Simulation summary

Calculations on trigonal TaNbN<sub>2</sub> (P3m1) with PET-OMat-S (machine-learned potential) yield a volume of 13.4 Å³/atom.